{"compound": "anatase TiO2", "space_group": "I41/amd", "system": "Cu on Ti's site, charge +2, spin 5/2, about Cs symmetry, nucleus: Ti with 6 O at 1.83 to 2.32 Å, 3.33 Å from the atom with the most spin", "method": "r²SCAN on HSE06 geometries", "remark": "not checked against measurements; a lower, rearranged state exists", "nuclear quadrupole coupling constant C_Q of ⁴⁷Ti [MHz]": 40.1}